Calculated properties

With HSE06 on r²SCAN geometries, we obtain for an O atom (bonded to 4 In at 2.12 to 2.49 Å) in a-InGaZnO4 at a low density of 5.24 g/cm³ (pristine structure from quench run 4) (remark: such values missed their lab check; a learned potential made the glass) a C_Q(¹⁷O) of 3.35 MHz.